Computed values

| Formula | Case | Theory | Remark | Shear domain wall energy γDW from the Frenkel-Kontorova model [eV/nm] | Tensile DW energy (FK model) [eV/nm] | Tensile domain-wall width w from the Frenkel-Kontorova (FK) model [nm] |
|---|---|---|---|---|---|---|
| a parallel bilayer of MoSe2 sliding from AbA BcB to AbA CaC stacking | at -2% biaxial strain, sites lettered from the bottom, anions in capitals | DFT-LDA | not checked against measurements | 1.072 | 1.694 | 6.08 |
| a parallel bilayer of MoS2 sliding from AbA BcB to AbA CaC stacking | at +2% biaxial strain, sites lettered from the bottom, anions in capitals | rev-vdW-DF2 | not checked against measurements; sensitive to the choice of valence shells | 0.926 | 1.502 | 5.76 |
| bilayer H-MoTe2 at 0° twist with one layer sliding from the AbA BcB to the AbA CaC configuration | ε_biaxial = +2%, registry given bottom first, anions in caps | r2SCAN+rVV10 | not checked against measurements | 0.812 | 1.320 | 5.40 |
| a parallel bilayer of BN sliding from Ab Bc to Ab Ca stacking | at -2% biaxial strain, sites lettered from the bottom, anions in capitals | r2SCAN+rVV10 | not checked against measurements | 0.742 | 1.224 | 11.60 |
| an antiparallel bilayer of PtSe2 sliding from AbC AcB to AbC BaC stacking | under a vertical pressure of 2 GPa, sites lettered from the bottom, anions in capitals | rev-vdW-DF2 | not checked against measurements; sensitive to the choice of valence shells | 1.177 | 1.958 | 3.48 |
| R-type WSe2 homobilayer switching from AbA BcB to AbA CaC stacking by interlayer sliding | compressed along the stacking direction at 2 GPa, stacking written bottom first, anions in caps | optB86b-vdW | not checked against measurements; sensitive to the choice of valence shells | 1.258 | 1.966 | 4.82 |
| R-type WS2 homobilayer switching from AbA BcB to AbA CaC stacking by interlayer sliding | compressed along the stacking direction at 4 GPa, stacking written bottom first, anions in caps | r2SCAN+rVV10 | not checked against measurements | 1.509 | 2.419 | 4.57 |
| parallel GaS homobilayer undergoing a sliding-induced stacking transition from AbbA BccB to AbbA CaaC | stacking sequence read from the bottom up, capital letters denote anions | optB86b-vdW | not checked against measurements; sensitive to the choice of valence shells | 0.694 | 1.121 | 6.91 |
| an antiparallel bilayer of PtS2 sliding from AbC AcB to AbC BaC stacking | under a vertical pressure of 1 GPa, sites lettered from the bottom, anions in capitals | r2SCAN+rVV10 | not checked against measurements | 1.079 | 1.794 | 4.63 |
| antiparallel SnSe2 homobilayer switching from AbC AcB to AbC BaC stacking by interlayer sliding | ε_biaxial = -4%, registry given bottom first, anions in caps | r2SCAN+rVV10 | not checked against measurements | 0.726 | 1.227 | 7.26 |
| bilayer of α-In2Se3-type Ga2S3 (fourfold side down) on α-In2Se3-type Ga2S3 (fourfold side up) sliding from AcBbA BcCaB to AcBbA CaAbC stacking | stacking sequence read from the bottom up, capital letters denote anions | DFT-LDA | not checked against measurements | 0.718 | 1.285 | 7.66 |
| α-In2Se3 bilayer whose upper layer (4-fold side down) shifts laterally from BcCaB to CaAbC over an AcBbA lower layer (4-fold side up) | stacking sequence read from the bottom up, capital letters denote anions | DFT-LDA | not checked against measurements; a layer's own planes slip at some shifts, so it may keep its form only by symmetry | 0.669 | 1.244 | 6.15 |
| antiparallel SnS2 homobilayer switching from AbC AcB to AbC BaC stacking by interlayer sliding | ε_biaxial = -4%, registry given bottom first, anions in caps | DFT-LDA | not checked against measurements | 0.798 | 1.349 | 6.52 |
| antiparallel ZrSe2 homobilayer switching from AbC AcB to AbC BaC stacking by interlayer sliding | compressed along the stacking direction at 1 GPa, stacking written bottom first, anions in caps | r2SCAN+rVV10 | not checked against measurements | 0.776 | 1.219 | 5.92 |
| antiparallel HfSe2 homobilayer switching from AbC AcB to AbC BaC stacking by interlayer sliding | ε_biaxial = +2%, registry given bottom first, anions in caps | DFT-LDA | not checked against measurements | 0.623 | 0.952 | 6.87 |
| parallel bilayer of WSi2N4 sliding from AbBcBbA BcCaCcB to AbBcBbA CaAbAaC stacking | stacking sequence read from the bottom up, capital letters denote anions | DFT-LDA | not checked against measurements | 1.475 | 2.480 | 13.46 |
| bilayer of MoSSe (S-Mo-Se from the bottom) on MoSSe (Se-Mo-S from the bottom) sliding from AbA BcB to AbA CaC stacking | stacking sequence read from the bottom up, capital letters denote anions | rev-vdW-DF2 | not checked against measurements; sensitive to the choice of valence shells | 0.968 | 1.554 | 5.90 |
| bilayer of α-In2Se3-type In2S3 (fourfold side up) on α-In2Se3-type In2S3 (fourfold side down) sliding from AbBcA BaCcB to AbBcA CbAaC stacking | stacking sequence read from the bottom up, capital letters denote anions | rev-vdW-DF2 | not checked against measurements; a layer's own planes slip at some shifts, so it may keep its form only by symmetry; sensitive to the choice of valence shells | 0.754 | 1.331 | 6.01 |
| bilayer of α-In2Se3-type Ga2Se3 (fourfold side down) on α-In2Se3-type Ga2Se3 (fourfold side up) sliding from AcBbA BcCaB to AcBbA CaAbC stacking | stacking sequence read from the bottom up, capital letters denote anions | rev-vdW-DF2 | not checked against measurements; sensitive to the choice of valence shells | 0.593 | 1.128 | 7.16 |
| parallel InSe homobilayer undergoing a sliding-induced stacking transition from AbbA BccB to AbbA CaaC | ε_biaxial = +1%, registry given bottom first, anions in caps | DFT-LDA | not checked against measurements | 0.707 | 1.167 | 5.18 |
| bilayer of WSSe (Se-W-S from the bottom) on WSSe (S-W-Se from the bottom) sliding from AbA BcB to AbA CaC stacking | stacking sequence read from the bottom up, capital letters denote anions | r2SCAN+rVV10 | not checked against measurements | 0.883 | 1.401 | 7.53 |